Computed values

compound & system & theory & remark & quadrupole coupling C_Q of ¹¹⁵In [MHz] \\
\hline
a-InGaZnO$_{4}$ (cooling rate 3 K/ps) & In atom (bonded to 6 O; 3.87 Å from the defect) at an O vacancy (charge +2; the missing O was bonded to 1 In, 1 Ga and 2 Zn; nearest metals Zn at 2.1 Å, Zn at 2.3 Å, In at 2.5 Å, Zn at 3.0 Å and Ga at 3.1 Å) & HSE06 on r²SCAN geometries & such values missed their lab check, which had only other elements; a learned potential made the glass; includes a lasting rearrangement of the glass & 224 \\